With harmonic phonons in HSE06 (as a correction to r2SCAN's), we obtain for tetragonal Sc2MoO6 (P42/mnm) a highest phonon at Γ without the LO shift by HSE06 of 857 cm⁻¹, a most imaginary phonon (negative, or 0 if there is none) by HSE06 of -38 cm⁻¹, a lowest optical phonon at Γ (negative if imaginary) by HSE06 of -29 cm⁻¹, a lowest phonon among the waves that double the cell (negative if imaginary) by HSE06 of -38 cm⁻¹ and a top of the phonon spectrum by HSE06 of 857 cm⁻¹. In the lab, VO2 (low-temperature phase, P21/c) shows a highest zone-centre phonon of 710 cm⁻¹ (infrared-active, E perpendicular to a_m, infrared spectroscopy). Calculations on VO2(B) (C2/m) with HSE06, harmonic yield a highest phonon at Γ without the LO shift by HSE06 of 967 cm⁻¹, a most imaginary phonon (negative, or 0 if there is none) by HSE06 of -257 cm⁻¹, a lowest optical phonon at Γ (negative if imaginary) by HSE06 of -257 cm⁻¹, a lowest phonon among the waves that double the cell (negative if imaginary) by HSE06 of -254 cm⁻¹ and a top of the phonon spectrum by HSE06 of 1070 cm⁻¹. With harmonic phonons in HSE06 (as a correction to r2SCAN's), we obtain for langasite-type Ca3Ga3TaSi2O14 a highest phonon at Γ without the LO shift by HSE06 of 1007 cm⁻¹, a most imaginary phonon (negative, or 0 if there is none) by HSE06 of -31 cm⁻¹, a lowest optical phonon at Γ (negative if imaginary) by HSE06 of 48 cm⁻¹, a lowest phonon among the waves that double the cell (negative if imaginary) by HSE06 of -25 cm⁻¹ and a top of the phonon spectrum by HSE06 of 1052 cm⁻¹. With harmonic phonons in HSE06 (as a correction to r2SCAN's), we obtain for tetragonal PbZrO4 (I41/a) a highest phonon at Γ without the LO shift by HSE06 of 684 cm⁻¹, a most imaginary phonon (negative, or 0 if there is none) by HSE06 of -25 cm⁻¹, a lowest optical phonon at Γ (negative if imaginary) by HSE06 of 35 cm⁻¹, a lowest phonon among the waves that double the cell (negative if imaginary) by HSE06 of -25 cm⁻¹ and a top of the phonon spectrum by HSE06 of 707 cm⁻¹. Calculations on orthorhombic La2W2N5H (Amm2) with harmonic phonons in HSE06 (as a correction to r2SCAN's) yield a highest phonon at Γ without the LO shift by HSE06 of 1395 cm⁻¹, a most imaginary phonon (negative, or 0 if there is none) by HSE06 of -71 cm⁻¹, a lowest optical phonon at Γ (negative if imaginary) by HSE06 of 85 cm⁻¹, a lowest phonon among the waves that double the cell (negative if imaginary) by HSE06 of -71 cm⁻¹ and a top of the phonon spectrum by HSE06 of 1425 cm⁻¹. With harmonic phonons in HSE06 (as a correction to r2SCAN's, with PBEsol+U's Born charges), we obtain for cubic Ba2MnTiO6 (Fm-3m) a highest phonon at Γ without the LO shift by HSE06 of 732 cm⁻¹, a most imaginary phonon (negative, or 0 if there is none) by HSE06 of -171 cm⁻¹, a lowest optical phonon at Γ (negative if imaginary) by HSE06 of -171 cm⁻¹, a lowest phonon among the waves that double the cell (negative if imaginary) by HSE06 of -157 cm⁻¹ and a highest phonon by HSE06 of 735 cm⁻¹. With harmonic phonons in HSE06 (as a correction to r2SCAN's), we obtain for monoclinic Sr2MgTeO6 (C2/m) a highest phonon at Γ without the LO shift by HSE06 of 787 cm⁻¹, a most imaginary phonon (negative, or 0 if there is none) by HSE06 of -28 cm⁻¹, a lowest optical phonon at Γ (negative if imaginary) by HSE06 of 45 cm⁻¹, a lowest phonon among the waves that double the cell (negative if imaginary) by HSE06 of -28 cm⁻¹ and a highest phonon by HSE06 of 794 cm⁻¹. With HSE06, harmonic, we obtain for Ruddlesden-Popper Sr4Fe3O10 a highest phonon at Γ without the LO shift by HSE06 of 591 cm⁻¹, a most imaginary phonon (negative, or 0 if there is none) by HSE06 of -916 cm⁻¹, a lowest optical phonon at Γ (negative if imaginary) by HSE06 of 78 cm⁻¹, a lowest phonon among the waves that double the cell (negative if imaginary) by HSE06 of -916 cm⁻¹ and a top of the phonon spectrum by HSE06 of 593 cm⁻¹. With harmonic phonons in HSE06 (with PBEsol+U's Born charges), we obtain for monoclinic CuAs2O6 (C2/m) a highest phonon at Γ without the LO shift by HSE06 of 776 cm⁻¹, a most imaginary phonon (negative, or 0 if there is none) by HSE06 of -56 cm⁻¹, a lowest optical phonon at Γ (negative if imaginary) by HSE06 of 128 cm⁻¹, a lowest phonon among the waves that double the cell (negative if imaginary) by HSE06 of -56 cm⁻¹ and a top of the phonon spectrum by HSE06 of 809 cm⁻¹.